[MACE-MPA-0 (machine-learned potential)] L12 Pt3Ag, Fe incorporated on the Pt sublattice, 1/24 substitution: substitution energy = -0.4 eV
[r²SCAN+D3(BJ)-ATM] CsMgTlCl6 (space group P312), Se incorporated on the Cl sublattice, 1/18 substitution: substitution energy = 2.6 eV
[optPBE-vdW] Ta3Ni (space group Pm-3n), Fe incorporated on the Ni sublattice, 1/8 substitution: substitution energy = -0.1 eV
[SCAN] hafnium trisulfide (space group P2_1/m), Y incorporated on the Hf sublattice, 1/8 substitution (remark: doubtful: it includes the strain energy of another functional's geometry): substitution energy = 0.3 eV
[HSE] SrRh2As2 (space group I4/mmm), Pb incorporated on the As sublattice, 1/10 substitution: substitution energy = 1.2 eV
[r²SCAN] trititanium aluminide (space group Pm-3n), Hg incorporated on the Al sublattice, 1/8 substitution: substitution energy = 0.2 eV
[HSE] Ba2HgO2Br2 (space group C2/m), Te incorporated on the Br sublattice, 1/8 substitution: substitution energy = 2.8 eV
[HSE] In2Ga3AlSb6 (space group P-4m2), Ge incorporated on the Sb sublattice (site 1 of 3), 1/12 substitution (remark: doubtful: it includes the strain energy of another functional's geometry): substitution energy = 1.1 eV
[N12] Ga3PAsSb (space group P3m1), Ge incorporated on the P sublattice (site 1 of 2), 1/8 substitution: substitution energy = 0.8 eV
[r²SCAN+rVV10] CaNiGe (space group P4/nmm), Ga incorporated on the Ge sublattice, 1/8 substitution: substitution energy = 0.4 eV
[HSE06+D3(BJ)] TiPtTe4 (space group P-3m1), Sb incorporated on the Pt sublattice, 1/4 substitution: substitution energy = 2.0 eV
[vdW-DF3-opt2] Ag2GeS3 (space group Cmc21), B substituting for Ge, 1 in 6 (remark: doubtful: it includes the strain energy of another functional's geometry): substitution energy = 0.3 eV
[GGA-PBEsol] H6AlO4Br (space group C2/c), Cl incorporated on the Br sublattice, 1/4 substitution (remark: doubtful: the cell isn't fully relaxed): substitution energy = -0.3 eV
[SOGGA] GaB2P3 (space group Cm), Sn substituting for P (site 2 of 6), 1 in 12 (remark: doubtful: it includes the strain energy of another functional's geometry): substitution energy = 2.1 eV
[r²SCAN+rVV10] Co3N (space group P6322), B substituting for N, 1 in 6 (remark: doubtful: it includes the strain energy of another functional's geometry): substitution energy = -0.2 eV
[AM05] Zr3Cu4Ge2 (space group P31m), Pt substituting for Cu (9-fold site), 1 in 12 (remark: doubtful: it includes the strain energy of another functional's geometry): substitution energy = -1.0 eV